Calculated properties

We ran RPBE at r2SCAN's lattice on the B_Si-V_O associate in alpha-quartz SiO2 (space group No. 154) (charge +1, C1 symmetry, local vibrational mode: the 2nd highest of 4) (remark: its lab check passed, but had no case like this) and found that its ν_harm is 1289 cm⁻¹.
When a Zr atom (bonded to 4 Cl, and to 2 O of the surface) of intact adsorbed ZrCl4 on a-InGaZnO4 with OH coverage of 6.9 nm⁻² (areal coverage of 0.86 per square nanometer) is calculated with r2SCAN ΔSCF on r2SCAN+rVV10 geometries (remark: not checked against measurements; one small patch, and a learned potential made the glass; the surface is metastable, as it has a lower form; a bond of the surface opens; less sure for a transition metal in a compound), the ΔBE(Zr 3d5/2) vs. gas-phase ZrCl4 (reference Zr bonded to 4 Cl) is -2.86 eV, the initial-state contribution to the zirconium 3d5/2 chemical shift from zirconium with 4 bonded chlorine neighbours in ZrCl4 vapour is -1.65 eV and the final-state contribution to the Zr 3d5/2 core-level shift relative to Zr bonded to 4 Cl in gas-phase ZrCl4 is -1.21 eV.
We ran DFT (r2SCAN) on the Σ5 (210)[001] symmetric tilt grain boundary in fcc Cu (pulled along its normal at 0 K with the lateral lattice held, 30-site bicrystal 3.6 Å across at its narrowest with boundaries 12 Å apart, 450 eV cutoff, strain counted from the clean bicrystal's length) and found that its distance between the Cu-Cu neighbours that the load stretches most (at 0% strain) is 2.66 Å and its radius of the largest empty sphere between nuclei at 0% strain is 2.0 Å.
We ran r2SCAN+rVV10 on a free-standing (110) film of 8 cation layers cut from tetragonal (P42/nmc) HfO2 (indexed on a 3.6 × 3.6 × 5.2 Å cell, in-plane lattice relaxed, with areas as cut, bare) (remark: this method missed its lab check) and found that its interlayer relaxation between cation layers 1 and 2 relative to the bulk (numbered from the surface, averaged over both faces) is 4.1 %, its interlayer relaxation between cation layers 2 and 3 relative to the bulk (numbered from the surface, averaged over both faces) is 1.9 %, its interlayer relaxation between cation layers 3 and 4 relative to the bulk (numbered from the surface, averaged over both faces) is 1.1 % and its interlayer relaxation between cation layers 4 and 5 relative to the bulk (numbered from the surface, averaged over both faces) is 0.8 %.